First-principles data

PBEsol gives trigonal Hg3STe2 (P3m1) an incompressibility of 45 GPa.